{"formula": "beta-Ga2O3", "case": "sulfur–vacancy defect pair (S_O–v_O), charge +1, spin 1/2, on the O site with 3 Ga at a mean 1.91 Å and the O site with 3 Ga at a mean 1.91 Å, about C1 symmetry, nucleus: O with 3 Ga at 1.84 to 1.95 Å, 1.85 Å from the atom with the most spin", "xc": "r²SCAN on HSE06 geometries", "remark": "this charge is never the stable one", "quadrupole coupling eQVzz/h of ¹⁷O [MHz]": 6.47, "net spin on the atom (in its Voronoi cell) [electrons]": 0.043}